Relaxed structures from a DFT study of interstitial H near the interface of SiO2 on 4H-SiC(11-20)

They can include metastable forms and reference structures, such as a clean host or a free molecule. Learned potentials proposed many of the starting structures, and made any amorphous part.

A periodic cell (C80H5O57Si106, charge +1), relaxed in r2SCAN:
248
Lattice="10.6618 0 0 0 10.0772 0 0.455 0.5969 26.1351" pbc="T T T"
C 8.082 2.13 0.528
Si 2.781 0.172 0.629
C 2.776 2.093 0.628
C 6.399 9.532 0.611
Si 8.101 0.227 0.708
Si 4.553 5.193 0.708
C 4.532 7.085 0.652
C 10.03 7.237 0.732
Si 6.324 7.637 0.651
Si 0.982 2.647 0.784
Si 6.308 2.739 0.767
C 0.912 4.545 0.783
C 6.319 4.611 0.816
Si 9.903 5.369 0.78
C 1.066 9.527 0.761
Si 1.153 7.683 0.888
Si 8.999 2.744 2.138
Si 0.107 0.185 2.224
Si 5.433 0.163 2.158
Si 3.676 2.683 2.195
C 3.67 4.565 2.238
C 7.255 7.121 2.213
Si 3.705 7.723 2.243
Si 9.03 7.785 2.224
C 3.662 9.627 2.197
C 8.997 9.671 2.227
C 0.092 2.067 2.274
C 5.442 2.051 2.259
C 9.011 4.635 2.267
Si 1.898 5.177 2.283
Si 7.234 5.238 2.302
C 1.969 7.046 2.369
Si 2.792 0.178 3.746
C 8.119 2.1 3.726
C 6.348 9.628 3.723
Si 8.117 0.207 3.754
C 2.783 2.07 3.752
Si 1.002 2.692 3.792
Si 6.339 2.694 3.779
C 1.008 4.573 3.817
C 6.34 4.584 3.812
Si 4.57 5.212 3.774
Si 9.902 5.226 3.798
C 4.603 7.11 3.77
C 9.906 7.127 3.777
Si 1.027 7.731 3.816
Si 6.37 7.744 3.755
C 1.019 9.621 3.763
Si 0.13 0.178 5.302
Si 5.461 0.177 5.279
C 0.123 2.068 5.325
C 5.46 2.07 5.319
Si 3.682 2.693 5.291
Si 9.012 2.704 5.287
C 3.685 4.583 5.317
C 9.015 4.59 5.329
Si 1.912 5.214 5.328
Si 7.24 5.219 5.326
C 1.92 7.108 5.342
C 7.251 7.115 5.303
Si 3.697 7.734 5.3
Si 9.021 7.745 5.306
C 3.686 9.622 5.292
C 9.011 9.635 5.298
Si 2.803 0.175 6.831
Si 8.13 0.181 6.834
C 2.799 2.07 6.839
C 8.129 2.075 6.842
Si 1.022 2.695 6.846
Si 6.353 2.696 6.848
Si 4.584 5.215 6.845
C 4.589 7.108 6.837
C 9.918 7.115 6.848
Si 6.363 7.736 6.832
C 1.025 9.623 6.847
C 6.355 9.624 6.83
C 1.027 4.583 6.868
C 6.357 4.584 6.865
Si 9.914 5.219 6.851
Si 1.032 7.735 6.858
C 5.47 2.07 8.397
C 10.797 2.07 8.391
Si 3.696 2.692 8.368
Si 9.022 2.698 8.378
C 3.701 4.58 8.393
C 9.031 4.585 8.392
Si 1.927 5.216 8.389
Si 7.255 5.217 8.386
C 1.93 7.109 8.392
C 7.26 7.111 8.375
Si 3.705 7.73 8.366
Si 9.033 7.738 8.376
C 3.695 9.618 8.376
C 9.023 9.627 8.381
Si 5.471 10.252 8.371
Si 10.801 10.253 8.38
C 2.811 2.061 9.91
C 8.131 2.072 9.935
Si 1.038 2.697 9.903
Si 6.358 2.696 9.931
C 1.046 4.582 9.938
C 6.375 4.582 9.936
Si 4.601 5.209 9.92
Si 9.932 5.218 9.91
C 4.605 7.101 9.896
C 9.937 7.112 9.916
Si 1.048 7.733 9.918
Si 6.38 7.733 9.904
C 1.031 9.623 9.928
C 6.361 9.623 9.918
Si 2.811 10.243 9.912
Si 8.136 10.253 9.914
Si 3.696 2.684 11.434
Si 9.03 2.705 11.449
C 7.299 7.11 11.437
Si 3.728 7.713 11.422
Si 9.066 7.743 11.447
C 5.484 2.069 11.5
C 10.79 2.074 11.451
C 3.718 4.561 11.474
C 9.056 4.587 11.457
Si 1.956 5.219 11.461
Si 7.275 5.216 11.456
C 1.951 7.104 11.452
C 3.701 9.606 11.459
C 9.025 9.634 11.459
Si 10.803 10.248 11.461
Si 5.469 10.251 11.456
C 2.736 2.029 12.939
Si 1.034 2.774 12.899
C 4.675 7.034 12.896
Si 6.407 7.744 12.945
C 1.098 4.628 13.046
C 6.409 4.572 13.025
Si 4.621 5.157 13.018
Si 9.971 5.256 12.956
C 9.97 7.127 12.998
Si 1.101 7.719 13.005
C 1.027 9.597 13.003
C 6.338 9.638 12.992
Si 2.79 10.215 12.992
Si 8.12 10.236 12.997
C 8.189 2.064 13.057
Si 6.382 2.695 13.05
Si 3.622 2.591 14.438
Si 3.876 7.664 14.392
Si 9.041 2.846 14.486
C 9.078 4.664 14.492
Si 7.299 5.319 14.494
C 2.098 7.169 14.53
C 7.279 7.17 14.498
Si 9.032 7.715 14.52
C 3.736 9.509 14.487
C 9.005 9.571 14.48
Si 10.746 10.095 14.538
C 0.388 1.894 14.629
C 5.418 2.028 14.562
C 3.758 4.479 14.63
Si 2.008 5.292 14.632
Si 5.471 10.206 14.584
H 8.528 9.938 15.396
O 1.046 2.347 15.577
H 3.046 1.982 15.654
O 4.77 7.242 15.726
O 0.943 5.03 15.848
O 9.732 6.983 15.844
O 3.064 9.452 15.807
O 6.216 9.452 15.843
O 5.584 2.679 15.859
O 6.483 5.004 15.867
Si 10.02 5.382 15.947
O 0.571 9.361 15.897
O 8.808 2.334 16.007
Si 5.05 4.255 16.033
Si 6.3 7.803 15.981
Si 1.824 8.335 15.984
O 9.469 4.63 17.265
O 1.7 7.502 17.343
Si 9.462 3.001 17.393
O 6.918 7.426 17.423
O 4.486 4.547 17.495
H 10.82 2.479 17.556
O 8.558 2.567 18.624
Si 1.748 7.726 18.949
Si 7.154 8.04 18.921
O 8.61 8.755 18.929
Si 4.57 4.182 19.069
O 3.317 8.011 19.195
O 5.868 8.997 19.169
O 3.793 2.812 19.301
O 0.629 8.848 19.298
O 6.109 4.018 19.522
O 3.735 10.417 19.578
O 1.433 6.408 19.835
O 3.826 5.316 19.926
Si 4.403 8.999 19.854
Si 9.831 9.205 19.911
O 9.674 0.708 20.109
Si 9.006 2.15 20.126
O 7.184 6.969 20.12
Si 3.213 1.671 20.258
O 1.611 1.842 20.29
O 10.098 3.171 20.744
Si 2.499 5.633 20.798
O 7.617 2.256 20.93
Si 6.734 3.612 20.968
Si 0.93 2.91 21.299
O 1.763 4.3 21.322
O 4.534 8.64 21.419
O 9.732 8.564 21.378
O 7.659 4.824 21.461
Si 7.166 6.344 21.616
O 3.652 1.683 21.808
O 5.536 3.399 22.003
O 3.013 6.547 22.04
O 5.663 6.406 22.208
Si 4.376 7.362 22.4
O 8.159 7.038 22.678
Si 4.856 2.152 22.758
O 0.963 2.293 22.806
Si 8.991 8.413 22.799
O 5.862 0.93 22.982
O 7.966 9.607 23.128
Si 7.155 0.682 23.92
O 8.039 2.043 23.949
O 4.365 7.907 23.913
O 10.131 8.317 23.95
O 10.008 3.787 24.052
O 4.356 2.693 24.173
Si 0.822 3.144 24.173
O 2.179 4.047 24.352
O 7.565 4.579 24.439
Si 8.615 3.319 24.753
Si 3.567 3.657 25.169
Si 3.936 8.365 25.385
Si 10.292 8.998 25.399
O 6.448 10.476 25.38
O 4.309 5.07 25.525
Si 7.749 5.809 25.506
O 7.43 7.431 25.455
O 0.959 9.971 25.532
O 3.849 10.002 25.492
O 9.137 10.13 25.525
O 0.728 2.466 25.648
H 5.994 2.896 25.737
O 9.358 5.663 25.682
O 2.451 7.75 25.709
H 1.891 5.533 26.043

A periodic cell (C80H5O57Si106, charge +2, net moment 1 μB), relaxed in r2SCAN:
248
Lattice="10.6618 0 0 0 10.0772 0 0.455 0.5969 26.1351" pbc="T T T"
C 8.08 2.135 0.527
Si 2.796 0.2 0.621
C 2.776 2.108 0.63
C 4.529 7.091 0.641
Si 6.324 7.638 0.645
C 6.404 9.534 0.603
Si 8.103 0.238 0.707
Si 4.553 5.198 0.698
C 10.024 7.236 0.733
C 1.061 9.54 0.735
Si 0.982 2.65 0.775
Si 6.305 2.743 0.758
C 0.91 4.549 0.782
C 6.318 4.615 0.809
Si 9.896 5.36 0.779
Si 1.141 7.655 0.894
Si 8.993 2.739 2.133
Si 5.439 0.167 2.153
Si 3.677 2.689 2.195
C 3.673 4.573 2.233
C 7.255 7.118 2.21
Si 3.714 7.727 2.235
Si 9.024 7.78 2.233
C 3.661 9.63 2.189
C 9 9.668 2.226
Si 0.099 0.179 2.254
C 0.096 2.059 2.269
C 5.444 2.054 2.255
C 9.014 4.63 2.266
Si 1.897 5.173 2.281
Si 7.231 5.235 2.298
C 1.973 7.053 2.37
Si 2.803 0.18 3.749
C 8.124 2.096 3.724
C 6.351 9.625 3.716
Si 8.118 0.206 3.763
C 2.789 2.071 3.75
Si 1.01 2.689 3.793
Si 6.34 2.693 3.777
C 1.012 4.571 3.813
C 6.344 4.581 3.809
Si 4.573 5.212 3.772
Si 9.903 5.22 3.8
C 4.606 7.11 3.763
C 9.911 7.123 3.774
Si 1.031 7.726 3.827
Si 6.373 7.74 3.756
C 1.026 9.616 3.761
Si 0.135 0.176 5.312
Si 5.469 0.174 5.284
C 0.13 2.064 5.323
C 5.468 2.065 5.316
Si 3.69 2.692 5.293
Si 9.018 2.701 5.289
C 3.693 4.58 5.313
C 9.022 4.586 5.329
Si 1.92 5.209 5.331
Si 7.244 5.215 5.327
C 1.928 7.103 5.342
C 7.256 7.11 5.299
Si 3.706 7.73 5.301
Si 9.025 7.738 5.311
C 3.695 9.618 5.288
C 9.017 9.63 5.295
Si 2.814 0.171 6.835
Si 8.138 0.176 6.842
C 2.809 2.065 6.836
C 8.139 2.069 6.842
Si 1.033 2.692 6.849
Si 6.362 2.692 6.85
Si 4.593 5.21 6.847
C 4.598 7.103 6.833
C 9.926 7.109 6.845
Si 6.371 7.73 6.836
C 1.035 9.617 6.843
C 6.364 9.618 6.827
C 1.036 4.578 6.866
C 6.367 4.579 6.863
Si 9.922 5.213 6.854
Si 1.041 7.729 6.862
C 0.147 2.063 8.388
C 5.483 2.063 8.395
Si 3.708 2.687 8.369
Si 9.034 2.693 8.383
C 3.712 4.574 8.389
C 9.042 4.579 8.392
Si 1.939 5.21 8.39
Si 7.266 5.21 8.389
C 1.94 7.103 8.39
C 7.269 7.104 8.372
Si 3.716 7.724 8.368
Si 9.043 7.73 8.38
C 3.707 9.612 8.373
C 9.034 9.62 8.379
Si 0.149 10.247 8.381
Si 5.482 10.246 8.374
C 2.825 2.054 9.906
C 8.149 2.064 9.938
Si 1.052 2.692 9.902
Si 6.377 2.688 9.932
C 1.058 4.576 9.935
C 6.388 4.574 9.934
Si 4.614 5.202 9.921
Si 9.942 5.21 9.915
C 4.617 7.094 9.894
C 9.947 7.104 9.914
Si 1.058 7.724 9.92
Si 6.392 7.725 9.906
C 1.044 9.614 9.921
C 6.373 9.615 9.915
Si 2.823 10.237 9.912
Si 8.147 10.246 9.917
Si 3.725 2.676 11.427
C 7.31 7.102 11.437
Si 3.741 7.704 11.424
Si 9.077 7.732 11.45
Si 10.812 10.244 11.449
C 5.502 2.06 11.492
C 10.806 2.067 11.451
Si 9.04 2.698 11.468
C 3.732 4.554 11.469
C 9.067 4.578 11.459
Si 1.97 5.208 11.461
Si 7.286 5.207 11.46
C 1.962 7.098 11.453
C 3.715 9.595 11.453
C 9.037 9.624 11.458
Si 5.482 10.244 11.455
C 2.786 2.018 12.923
Si 1.102 2.738 12.88
C 4.684 7.026 12.898
Si 6.419 7.734 12.949
Si 6.392 2.687 13.049
C 1.114 4.604 13.042
C 6.419 4.566 13.024
Si 4.634 5.149 13.02
Si 9.981 5.228 12.968
C 9.985 7.111 12.996
Si 1.111 7.71 13.008
C 1.042 9.605 12.991
C 6.345 9.626 12.99
Si 2.816 10.21 12.989
Si 8.119 10.236 12.992
C 8.178 2.057 13.063
Si 3.636 2.58 14.448
Si 3.888 7.658 14.397
C 10.887 2.03 14.521
Si 9.022 2.784 14.549
C 9.088 4.628 14.5
Si 7.32 5.303 14.498
C 2.103 7.172 14.534
C 7.298 7.162 14.5
Si 9.055 7.699 14.52
C 3.752 9.504 14.49
C 9.014 9.573 14.477
Si 10.746 10.105 14.487
C 5.429 2.022 14.569
C 3.768 4.473 14.627
Si 2.024 5.287 14.628
Si 5.49 10.2 14.588
H 8.54 9.93 15.399
O 0.877 2.359 15.551
H 3.045 1.99 15.659
O 4.783 7.231 15.725
O 0.962 4.989 15.84
O 9.773 6.967 15.832
O 3.094 9.446 15.814
O 6.234 9.441 15.841
O 5.578 2.672 15.866
O 6.491 4.997 15.864
Si 10.035 5.355 15.947
O 0.61 9.444 15.86
Si 5.057 4.255 16.037
Si 6.314 7.792 15.982
Si 1.827 8.361 15.978
O 8.659 2.361 16.076
O 9.488 4.629 17.277
O 1.659 7.54 17.337
Si 9.372 3.002 17.433
O 6.926 7.413 17.424
O 4.493 4.554 17.496
H 10.694 2.405 17.633
O 8.47 2.656 18.694
Si 1.725 7.752 18.946
Si 7.148 8.041 18.917
O 8.601 8.76 18.925
Si 4.551 4.193 19.071
O 3.299 8.026 19.178
O 5.857 8.993 19.154
O 3.759 2.83 19.293
O 0.618 8.884 19.302
O 6.078 4.021 19.554
O 3.73 10.431 19.563
O 1.411 6.434 19.834
Si 4.391 9.008 19.836
O 3.802 5.335 19.914
Si 9.815 9.236 19.902
O 9.634 0.736 20.084
O 7.18 6.979 20.123
Si 3.194 1.678 20.244
Si 8.965 2.177 20.159
O 1.59 1.847 20.289
O 10.073 3.176 20.785
Si 2.477 5.649 20.788
O 7.59 2.262 20.993
Si 6.708 3.621 20.997
Si 0.917 2.92 21.295
O 1.744 4.314 21.317
O 9.725 8.604 21.378
O 4.518 8.65 21.404
O 7.642 4.832 21.479
Si 7.158 6.355 21.616
O 3.639 1.688 21.795
O 5.513 3.421 22.043
O 2.999 6.555 22.036
O 5.658 6.426 22.215
Si 4.362 7.373 22.383
O 8.161 7.045 22.677
Si 4.831 2.153 22.754
O 0.973 2.301 22.807
Si 8.986 8.423 22.788
O 5.84 0.931 22.984
O 7.961 9.608 23.15
Si 7.136 0.689 23.908
O 4.346 7.922 23.901
O 10.133 8.323 23.946
O 8.03 2.041 23.957
O 10.006 3.792 24.056
O 4.322 2.666 24.182
Si 0.823 3.155 24.164
O 2.17 4.07 24.361
O 7.561 4.581 24.437
Si 8.61 3.322 24.742
Si 3.563 3.667 25.159
Si 3.933 8.373 25.372
Si 10.269 8.975 25.4
O 6.446 10.475 25.38
O 4.311 5.075 25.517
Si 7.748 5.814 25.496
O 7.437 7.438 25.452
O 3.835 10.011 25.489
O 9.171 10.151 25.532
O 0.736 2.465 25.64
O 0.959 9.981 25.566
H 5.991 2.897 25.73
O 9.358 5.672 25.677
O 2.437 7.771 25.704
H 1.885 5.532 26.038

A periodic cell (C80H5O57Si106, charge -1), relaxed in r2SCAN:
248
Lattice="10.6618 0 0 0 10.0772 0 0.455 0.5969 26.1351" pbc="T T T"
C 8.092 2.13 0.521
Si 2.791 0.169 0.618
C 2.794 2.091 0.603
C 4.537 7.087 0.645
Si 6.329 7.639 0.649
C 6.407 9.534 0.601
Si 8.109 0.227 0.705
Si 4.559 5.195 0.706
C 10.038 7.236 0.732
Si 0.994 2.644 0.762
Si 6.318 2.739 0.761
C 0.918 4.543 0.771
C 6.325 4.611 0.809
Si 9.908 5.368 0.778
C 1.073 9.526 0.751
Si 1.161 7.683 0.884
Si 9.007 2.743 2.134
Si 0.115 0.184 2.218
Si 5.44 0.163 2.152
C 5.45 2.052 2.25
Si 3.683 2.681 2.185
C 3.675 4.565 2.23
C 7.26 7.122 2.208
Si 3.711 7.723 2.24
Si 9.037 7.785 2.224
C 3.667 9.628 2.187
C 9.003 9.671 2.221
C 0.103 2.067 2.257
C 9.017 4.634 2.261
Si 1.901 5.174 2.279
Si 7.239 5.238 2.299
C 1.974 7.045 2.363
Si 2.796 0.178 3.743
C 2.787 2.071 3.738
C 8.125 2.1 3.716
C 6.351 9.628 3.714
Si 8.122 0.207 3.753
Si 1.005 2.691 3.788
Si 6.343 2.694 3.777
C 1.011 4.573 3.809
C 6.344 4.584 3.804
Si 4.572 5.211 3.773
Si 9.904 5.225 3.799
C 4.607 7.111 3.763
C 9.91 7.127 3.772
Si 1.031 7.731 3.816
Si 6.374 7.744 3.756
C 1.022 9.621 3.754
Si 0.132 0.179 5.303
Si 5.463 0.177 5.28
C 0.126 2.069 5.317
C 5.461 2.071 5.309
Si 3.682 2.693 5.29
Si 9.014 2.704 5.29
C 3.686 4.584 5.309
C 9.017 4.591 5.323
Si 1.912 5.213 5.332
Si 7.241 5.218 5.329
C 1.921 7.109 5.337
C 7.252 7.115 5.298
Si 3.699 7.734 5.301
Si 9.023 7.745 5.31
C 3.688 9.623 5.283
C 9.012 9.636 5.291
Si 2.802 0.177 6.833
Si 8.131 0.183 6.838
C 2.798 2.071 6.828
C 8.129 2.077 6.833
Si 4.582 5.215 6.85
C 4.588 7.11 6.831
C 9.917 7.116 6.842
Si 6.363 7.737 6.838
C 1.024 9.625 6.839
C 6.354 9.625 6.822
Si 1.02 2.695 6.857
Si 6.352 2.696 6.853
C 1.026 4.584 6.862
C 6.357 4.586 6.858
Si 9.913 5.219 6.857
Si 1.032 7.736 6.863
C 5.467 2.072 8.388
C 10.796 2.074 8.393
Si 3.689 2.693 8.374
Si 9.02 2.698 8.388
C 3.697 4.582 8.383
C 9.028 4.587 8.385
Si 1.922 5.215 8.4
Si 7.253 5.216 8.394
C 1.926 7.111 8.387
C 7.257 7.112 8.369
Si 3.702 7.732 8.372
Si 9.032 7.739 8.384
C 3.692 9.621 8.367
C 9.02 9.628 8.373
Si 5.468 10.254 8.376
Si 10.798 10.258 8.387
C 2.8 2.066 9.898
C 8.132 2.075 9.926
Si 1.023 2.696 9.944
Si 6.358 2.694 9.94
C 1.04 4.584 9.934
C 6.371 4.584 9.928
Si 4.596 5.21 9.927
Si 9.926 5.215 9.924
C 4.602 7.105 9.89
C 9.932 7.113 9.911
Si 1.042 7.737 9.927
Si 6.377 7.735 9.912
C 1.024 9.628 9.92
C 6.357 9.625 9.91
Si 2.802 10.25 9.916
Si 8.134 10.257 9.921
Si 3.689 2.686 11.436
C 1.943 7.109 11.446
C 7.292 7.111 11.433
Si 3.717 7.719 11.426
C 3.693 9.609 11.447
C 9.019 9.632 11.45
C 5.466 2.074 11.479
C 10.79 2.086 11.488
Si 9.018 2.697 11.483
C 3.712 4.569 11.459
C 9.049 4.586 11.451
Si 1.943 5.215 11.477
Si 7.272 5.212 11.467
Si 9.064 7.745 11.459
Si 5.458 10.259 11.457
Si 10.796 10.266 11.471
C 2.759 2.042 12.905
C 4.665 7.04 12.891
C 8.114 2.062 13.022
Si 1.032 2.726 13.045
Si 6.364 2.692 13.048
C 1.099 4.627 13.039
C 6.396 4.576 13.017
Si 4.615 5.161 13.014
Si 9.964 5.235 12.979
C 9.968 7.122 12.992
Si 1.085 7.75 13.002
Si 6.401 7.744 12.953
C 1.015 9.621 12.995
C 6.323 9.635 12.983
Si 2.777 10.241 12.986
Si 8.103 10.247 12.998
Si 3.582 2.594 14.443
Si 3.868 7.685 14.389
C 10.771 2.048 14.541
Si 9.036 2.737 14.515
C 9.06 4.625 14.475
Si 7.319 5.298 14.498
C 2.09 7.212 14.512
C 7.279 7.163 14.493
Si 9.041 7.712 14.53
C 3.737 9.526 14.474
C 9.007 9.565 14.464
Si 10.713 10.245 14.5
C 5.375 2.041 14.562
C 3.743 4.499 14.603
Si 2.001 5.327 14.603
Si 5.465 10.224 14.58
H 8.529 9.96 15.37
H 2.893 2.066 15.632
O 4.766 7.256 15.722
O 0.976 5.089 15.827
O 9.725 6.944 15.842
O 0.581 9.477 15.847
O 3.08 9.47 15.803
O 6.207 9.456 15.834
O 0.425 2.446 15.903
O 5.5 2.685 15.876
O 6.451 5.015 15.851
Si 10.02 5.315 15.938
Si 1.791 8.409 15.941
O 8.613 2.332 16.018
Si 5.02 4.273 16.004
Si 6.304 7.808 15.961
Si 9.858 2.805 17.175
O 9.575 4.49 17.227
O 1.671 7.593 17.32
O 6.926 7.457 17.422
O 4.436 4.583 17.466
H 0.417 2.699 18.038
O 8.846 2.253 18.406
Si 1.746 7.76 18.918
Si 7.172 8.076 18.908
Si 4.58 4.224 19.026
O 8.623 8.801 18.955
O 3.323 8.021 19.182
O 5.878 9.022 19.169
O 3.879 2.824 19.323
O 0.647 8.877 19.337
O 6.133 4.136 19.45
O 3.743 10.426 19.587
O 1.435 6.432 19.799
Si 4.411 9.007 19.837
O 3.822 5.329 19.914
Si 9.102 2.111 19.959
Si 9.848 9.205 19.956
O 7.192 7.022 20.133
O 9.709 0.669 20.337
Si 3.249 1.694 20.254
O 1.655 1.861 20.291
O 7.665 2.299 20.698
O 10.108 3.179 20.681
Si 6.799 3.636 20.843
Si 2.486 5.652 20.763
Si 0.922 2.933 21.25
O 1.753 4.328 21.313
O 7.689 4.843 21.425
O 9.739 8.443 21.378
O 4.544 8.639 21.407
Si 7.163 6.348 21.6
O 3.685 1.7 21.813
O 5.624 3.374 21.91
O 3 6.56 22.02
O 5.653 6.388 22.189
Si 4.373 7.357 22.374
Si 4.919 2.18 22.709
O 8.117 7.025 22.72
O 0.957 2.32 22.773
Si 8.994 8.376 22.795
O 5.9 0.941 22.968
O 7.998 9.6 23.124
Si 7.187 0.68 23.904
O 8.074 2.04 23.939
O 4.365 7.896 23.898
O 10.13 8.292 23.958
O 4.432 2.761 24.124
Si 0.837 3.151 24.144
O 10.025 3.81 24.06
O 2.202 4.042 24.335
O 7.574 4.574 24.437
Si 8.633 3.321 24.745
Si 3.596 3.659 25.141
Si 3.943 8.359 25.37
Si 10.297 8.99 25.396
O 6.468 10.479 25.365
O 4.314 5.08 25.521
Si 7.753 5.81 25.498
O 7.432 7.432 25.453
O 0.965 9.963 25.521
O 3.858 9.998 25.48
O 9.147 10.127 25.524
O 0.747 2.464 25.621
H 6.007 2.895 25.731
O 9.361 5.673 25.679
O 2.457 7.749 25.703
H 1.897 5.534 26.033

A periodic cell (C80H5O57Si106, charge -1), relaxed in r2SCAN:
248
Lattice="10.6618 0 0 0 10.0772 0 0.455 0.5969 26.1351" pbc="T T T"
C 8.077 2.101 0.513
Si 2.795 0.151 0.606
C 2.814 2.071 0.577
C 6.401 9.509 0.605
Si 8.1 0.206 0.698
Si 1.01 2.627 0.743
Si 4.561 5.177 0.706
C 4.544 7.067 0.663
C 10.045 7.219 0.729
Si 6.332 7.615 0.651
C 1.077 9.507 0.744
Si 6.312 2.717 0.759
C 0.922 4.528 0.773
C 6.327 4.589 0.811
Si 9.91 5.35 0.769
Si 1.171 7.663 0.868
Si 9.01 2.723 2.117
Si 5.44 0.143 2.154
Si 0.116 0.168 2.208
C 0.111 2.052 2.248
Si 3.685 2.662 2.171
C 3.676 4.546 2.233
C 7.266 7.103 2.213
Si 3.713 7.707 2.242
Si 9.042 7.768 2.22
C 3.666 9.611 2.188
C 9.003 9.655 2.22
C 5.45 2.032 2.255
C 9.02 4.615 2.258
Si 1.903 5.159 2.276
Si 7.242 5.219 2.296
C 1.975 7.029 2.361
Si 2.796 0.164 3.738
Si 8.124 0.192 3.749
C 2.788 2.056 3.735
C 8.129 2.086 3.714
C 6.353 9.613 3.72
Si 1.006 2.677 3.781
Si 6.346 2.679 3.773
C 1.013 4.559 3.812
C 6.346 4.569 3.807
Si 4.573 5.195 3.771
Si 9.906 5.209 3.793
C 4.608 7.096 3.77
C 9.912 7.112 3.775
Si 1.032 7.717 3.811
Si 6.377 7.728 3.754
C 1.022 9.607 3.755
Si 0.134 0.167 5.301
Si 5.465 0.165 5.279
C 0.128 2.058 5.321
C 5.463 2.059 5.313
Si 3.683 2.681 5.285
Si 9.016 2.692 5.284
C 3.688 4.572 5.312
C 9.019 4.58 5.325
Si 1.913 5.201 5.33
Si 7.242 5.207 5.327
C 1.922 7.098 5.341
C 7.254 7.103 5.303
Si 3.7 7.723 5.302
Si 9.025 7.733 5.308
C 3.688 9.612 5.287
C 9.014 9.624 5.295
Si 2.804 0.168 6.832
Si 8.133 0.173 6.837
C 2.8 2.063 6.832
C 8.131 2.068 6.836
Si 4.582 5.206 6.849
C 4.589 7.101 6.838
C 9.918 7.107 6.848
Si 6.364 7.728 6.838
C 1.025 9.617 6.846
C 6.356 9.617 6.828
Si 1.021 2.687 6.858
Si 6.353 2.687 6.851
C 1.027 4.576 6.869
C 6.358 4.577 6.862
Si 9.914 5.21 6.856
Si 1.034 7.728 6.864
C 5.468 2.066 8.395
C 10.797 2.069 8.406
Si 3.689 2.688 8.375
Si 9.021 2.693 8.385
C 3.698 4.577 8.389
C 9.029 4.581 8.391
Si 1.923 5.209 8.403
Si 7.253 5.211 8.393
C 1.927 7.106 8.398
C 7.258 7.106 8.375
Si 3.704 7.727 8.375
Si 9.034 7.732 8.385
C 3.693 9.616 8.374
C 9.023 9.622 8.379
Si 5.47 10.248 8.377
Si 10.8 10.251 8.391
C 2.8 2.063 9.907
C 8.133 2.071 9.928
Si 6.356 2.691 9.942
C 1.041 4.582 9.946
C 6.371 4.58 9.933
Si 4.595 5.208 9.927
Si 9.927 5.213 9.924
C 4.602 7.102 9.899
C 9.934 7.109 9.919
Si 1.045 7.734 9.937
Si 6.378 7.732 9.913
C 1.026 9.627 9.933
C 6.359 9.622 9.918
Si 2.805 10.247 9.918
Si 8.137 10.252 9.922
Si 1.025 2.694 9.954
Si 3.683 2.687 11.443
C 7.295 7.111 11.437
Si 3.72 7.72 11.434
C 5.461 2.073 11.488
C 10.79 2.088 11.518
Si 9.018 2.698 11.472
C 3.711 4.57 11.464
C 9.049 4.586 11.459
Si 1.944 5.217 11.486
Si 7.27 5.213 11.467
C 1.945 7.112 11.469
Si 9.068 7.742 11.463
C 3.696 9.61 11.453
C 9.025 9.629 11.457
Si 5.461 10.258 11.462
Si 10.801 10.265 11.484
C 2.756 2.046 12.924
C 4.666 7.045 12.904
C 8.103 2.056 13.006
C 6.394 4.578 13.018
Si 4.613 5.167 13.014
Si 9.967 5.239 12.979
C 9.976 7.123 13.005
Si 6.404 7.746 12.954
Si 1.097 7.755 13.033
C 1.022 9.631 13.019
C 6.329 9.639 12.992
Si 2.79 10.244 12.993
Si 8.106 10.236 12.996
Si 1.038 2.735 13.076
Si 6.348 2.697 13.053
C 1.099 4.634 13.059
Si 3.885 7.693 14.412
Si 3.586 2.607 14.457
Si 8.995 2.74 14.461
C 9.055 4.619 14.484
Si 7.302 5.304 14.501
C 7.287 7.162 14.486
Si 9.043 7.709 14.532
C 3.756 9.538 14.474
C 9.013 9.565 14.475
Si 10.723 10.227 14.53
C 10.74 2.047 14.6
C 5.375 2.052 14.588
C 3.74 4.511 14.594
Si 2.015 5.344 14.619
C 2.1 7.228 14.564
Si 5.482 10.228 14.598
H 8.52 9.939 15.381
H 2.873 2.098 15.642
O 4.793 7.274 15.739
O 0.979 5.069 15.838
O 3.095 9.531 15.792
O 6.239 9.455 15.84
O 5.466 2.712 15.901
O 6.445 5.009 15.853
Si 10.033 5.323 15.927
O 9.732 6.936 15.851
O 0.589 9.478 15.88
O 8.473 2.348 15.98
O 0.356 2.446 16.004
Si 4.986 4.31 16.025
Si 6.341 7.805 15.978
Si 1.84 8.451 16.006
Si 9.706 2.814 16.972
O 9.61 4.439 17.224
O 4.335 4.705 17.427
O 7.075 7.398 17.364
O 1.819 7.734 17.432
O 9.711 2.089 18.371
Si 7.24 7.995 18.888
O 3.874 2.708 19.018
Si 4.399 4.19 18.975
Si 1.813 8.033 19.033
O 5.904 8.846 19.034
O 8.628 8.834 18.961
O 0.58 9.038 19.321
O 5.962 4.302 19.402
O 3.309 8.492 19.387
H 2.388 0.541 19.569
Si 9.271 2.156 19.934
O 3.558 5.167 19.945
O 1.482 6.703 19.887
O 7.693 2.436 20.045
Si 4.649 9.201 19.981
Si 9.804 9.257 20.007
O 4.631 0.688 20.051
Si 3.193 1.642 20.106
O 7.296 6.961 20.126
O 1.736 2.555 20.16
O 9.612 0.696 20.492
Si 6.768 3.618 20.624
O 10.032 3.273 20.799
Si 2.392 5.788 20.867
Si 0.911 3.214 21.314
O 7.693 4.739 21.334
O 9.703 8.441 21.394
O 4.87 8.565 21.456
O 1.422 4.734 21.603
Si 7.211 6.246 21.579
O 5.745 3.132 21.744
O 3.465 1.886 21.784
O 3.095 6.665 22.041
O 5.71 6.245 22.203
Si 4.521 7.325 22.401
Si 4.819 2.131 22.586
O 0.956 2.393 22.744
O 8.148 6.937 22.712
Si 8.945 8.34 22.806
O 5.744 0.86 22.994
O 7.902 9.529 23.148
Si 7.067 0.637 23.881
O 7.979 1.993 23.912
O 4.487 7.851 23.939
O 4.474 2.855 24.012
O 10.096 8.279 23.959
Si 0.823 3.15 24.146
O 9.982 3.754 24.078
O 2.185 4.044 24.372
O 7.553 4.545 24.438
Si 8.579 3.261 24.717
Si 3.619 3.651 25.092
Si 3.973 8.332 25.371
Si 10.291 8.975 25.39
O 6.432 10.451 25.384
O 4.314 5.073 25.526
Si 7.753 5.782 25.491
O 7.431 7.406 25.458
O 0.969 9.936 25.515
O 3.859 9.97 25.477
O 9.151 10.114 25.526
O 0.747 2.442 25.619
H 5.987 2.876 25.735
O 9.361 5.657 25.674
O 2.479 7.727 25.695
H 1.904 5.52 26.038
